First-principles data

dissociation of adsorbed Mo(NH)(CO)2 into adsorbed MoN(CO)2 and H on Mo/N-terminated β-Mo2N(001) by harmonic transition-state theory on r²SCAN+rVV10//rev-vdW-DF2 (remark: the same calculation in rev-vdW-DF2 missed its lab check on barriers) → 200 °C forward rate constant, log10(k/s⁻¹) 4.1, 300 °C forward rate constant, log10(k/s⁻¹) 5.7, 400 °C forward rate constant, log10(k/s⁻¹) 6.8, log10 of the reverse reaction rate per site in s⁻¹ at unit coverages and 300 °C 4.7
Si2 adsorbed on Al-terminated RuAl(100) by rev-vdW-DF2 → net charge of the adsorbed species by Bader analysis -1.96 e, work function change upon adsorption at one adsorbate per 1.07 nm² 0.82 eV, highest unscaled harmonic adsorbate frequency ω_max 269 cm⁻¹
hydroxylated wz-ZnO(0001) with a bridging OH density of 5.6 nm⁻², after HCl adsorption to 0.9 nm⁻², reaction HCl(g) → HCl(surface, split or whole), A = 1.08 nm² per surface cell by rev-vdW-DF2//r²SCAN+rVV10 (remark: not checked against measurements; a rebuilt layer, which a real surface needn't reach; the polar slab has an unscreened field) → average ΔE of reaction over the coverage range from zero to the present coverage -2.25 eV
InGaZnO4 (R3m) with Zr on 11.1% of the Zn sites (1.4×10²¹ cm⁻³), crystal with Ga and Zn in separate layers, periodic array of neutral dopants, at the undoped r2SCAN lattice, no spin-orbit coupling by DFT-r2SCAN (remark: not checked against measurements) → electron–dopant coupling strength (RMS matrix element × cell volume, Δk = 0.73 Å⁻¹, 1.51 eV from the CB edge) 6 eV Å³
tungsten mononitride (Pm-3m, cubic), Si substituting for W (SiW) by DFT-r2SCAN → Bader charge on Si 2.33 e, Si magnetic moment 0.0 Bohr magnetons, defect relaxation volume -5.2 Å^3, d_min(Si-N) 1.94 Å
La-doped wurtzite GaN with La on 16.7% of cation sites, (0001) film, +3% epitaxial strain, one Ga40La8N48 SQS supercell by DFT-PBEsol (remark: not checked against measurements) → c-axis longitudinal speed of sound under open-circuit conditions 6.53 km/s
a-SiO2 with an OH site density of 4.1 sites/nm², bis(cyclopentadienyl)dimethylhafnium adsorbed on a full inhibitor layer of bis(dimethylamino)dimethylsilane (bound by SiMe2(NMe2)2 + H* → SiC4H12N* + C2H7N; 2.1 per nm²), slab cell with a surface area of 1.45 nm² by transition-state theory on optB88-vdW//r²SCAN+rVV10 (remark: not checked against measurements; one patch of a glass that a learned potential made; the slab has a lower form; with estimated vibrations) → Arrhenius activation energy of molecular desorption at 250 °C 1.03 eV, log10 of the first-order rate constant for molecular desorption in s⁻¹ at 150 °C 5.5, log10 of the first-order rate constant for molecular desorption in s⁻¹ at 250 °C 7.8, log10 of the first-order rate constant for molecular desorption in s⁻¹ at 350 °C 9.4
vapor-phase conversion of BBr3 and AlCl3 into BBr2Cl and AlBrCl2 by exchange of ligands by PBE0-D3(BJ)//ωB97X-D3(BJ) (remark: not checked against measurements) → singlet TS enthalpy at 298 K with respect to the isolated reactants (step 1 of 2) -30.2 kJ mol⁻¹
Ca1 Cu1 In2 (Cmcm, orthorhombic), r2SCAN-optimized geometry with lattice parameters a < c < b by LAK + Boltzmann transport with a constant mean free path (remark: the same calculation in r2SCAN missed its lab check) → apparent carrier concentration from the magnitude of the mean Hall coefficient at 295 K 8.29 ×10²² cm⁻³, Hall mobility at 295 K divided by the mean free path in nm 0.385 cm2/V·s
bare (100) face of TiN, C atom (bonded to O and W; one of 5 alike) of intact adsorbed W(CO)6, coverage = 0.86/nm2 by r²SCAN on r²SCAN+rVV10 geometries (remark: a charge-transfer final state, so the main line may lie higher) → Q_Bader of C (final state, incl. core-hole charge) 0.22 e, adsorbate Bader electron gain in the core-hole state (overstates charge transfer) 1.03
glassy Ga2O3, Ga atom (neighbours O at 1.88, 1.90 and 1.92 Å; H at 1.71 Å; nearest metal Ga at 3.10 Å; 1.71 Å from the defect) at an O vacancy holding one H (charge 0; as H on metal; the missing O was bonded to 3 Ga; nearest metals Ga at 1.8 Å, Ga at 1.8 Å, Ga at 1.9 Å, Ga at 3.1 Å and Ga at 3.7 Å) by LAK on r²SCAN geometries (remark: a learned potential made the glass; this form is never the stable one in HSE06) → s-projected atomic spin population (PAW sphere) 0.011 electrons, p-projected spin density integrated over the atomic PAW sphere 0.019 electrons, local d spin magnetization in the PAW sphere 0.010 electrons
N on O's site in amorphous In-Ga-Zn oxide (In:Ga:Zn = 3:1:2), at an O site originally bonded to In at 2.03 Å, In at 2.05 Å, In at 2.08 Å, Fermi level at the conduction band minimum, against ½N2 and ½O2 by DFT-r2SCAN (remark: a learned potential made the glass; not checked against measurements, and a related check on crystals missed; a single hole may be bound too weakly; one site in one model) → defect formation energy E^f[X^q] for q = 0 4.70 eV
a proton bound to O at the 180° domain wall on (100) in polar orthorhombic (Pca21) ZrO2, with the tetragonal pattern kept and the polar layers in register, charge +1, defect at (0.25, 0.75, 0.25) of the non-polar parent's cell, 3-fold O site, one defect per 51 Å² of wall, wall moving with oxygen staying in its cation tetrahedron by r²SCAN on r²SCAN+rVV10 geometries (remark: not checked against measurements; the fixed cell favours places midway through a step; depends on the cell's width; a lower path may be missing; uncorrected for its images' field, which can attract the wall) → easier-direction activation barrier for a domain-wall step across the defect 0.551 eV, activation energy of the single wall step that crosses the defect, taken in the harder direction 0.660 eV, overall barrier to wall passage through the defect, lower-barrier direction 0.714 eV, overall energy barrier for the domain wall to pass the defect, harder direction 0.721 eV
a-In-Zn-O (In:Zn = 1:2) containing an H_i defect, mean over samples, EF = E_CBM, vs. ½H2 by DD-PBE0 (remark: a learned potential made the glass; not checked against measurements) → formation energy of the most favorable site in the +1 charge state -1.00 eV, formation energy at the most stable site in charge state -1 (hydride only at charge -1) 0.57 eV
Rh adatom on the B20 RhSi(100) slab ending in a mixed Rh–Si layer, unreconstructed surface, lowest-energy termination by DFT-r2SCAN (remark: this method missed its lab check on pure metals' adatoms; a lower path may exist) → migration barrier Em along the faster of two orthogonal in-plane axes 1.10 eV, activation energy of diffusion, formation plus migration (along the faster of two perpendicular surface axes, stoichiometric crystal at 300 °C) 2.24 eV, activation energy for migration along the slower of two orthogonal surface axes 1.62 eV, activation energy of diffusion, formation plus migration (along the slower of two perpendicular surface axes, stoichiometric crystal at 300 °C) 2.77 eV, migration barrier counted from the lowest metastable state on its path (along the slower of two perpendicular surface axes) 1.54 eV
gas-phase dissociation In(CH2SiMe3)Cl2⁺ → InCl2 + CH2SiMe3⁺ (rearranged) by ωB97M-V//ωB97X-D3(BJ) (remark: not checked against measurements) → reaction energy for dissociation at 0 K -0.02 eV